First-principles data

* InMe3 adsorbed on β-Si3N4(0001) with 6.0 Si-H and 6.0 NH per nm², molecular adsorption, coverage 0.67 nm⁻²: r2SCAN+rVV10 closest bonding distance of adsorbate In to surface N 2.65 Å, largest change in indium-carbon bond length on adsorption 0.018 Å